DFT results

| crystal | space group | system | theory | remark | polaron binding energy [eV] |
|---|---|---|---|---|---|
| Cd3SeS2 | Fdd2 | hole self-trapping | r2SCAN+rVV10 | no self-trapped carrier was found | 0.00 |
| Cu2AgPS4 | Pmn21 | hole self-trapping | DFT-r2SCAN | no self-trapped carrier was found | 0.00 |